Crystal	Theory	Al-H bond length in the transition state (breaking bond) [Å]	ν‡ (magnitude of the imaginary frequency, fixed slab) [1/cm]	net charge on the adsorbate at the saddle point (Bader partitioning) [e]	Zero-point energy contribution to the forward activation barrier [eV]
reaction AlH(CH3CH(CH3)O)* → Al(CH3CH(CH3)O)* + H* on Al-terminated Al3Ti(110)	rev-vdW-DF2	2.57	341	-0.86	-0.06
reaction AlH2(Cp)* → AlH(Cp)* + H* on Al-terminated Al3Ta(110)	rev-vdW-DF2	3.10	391	-1.23	-0.08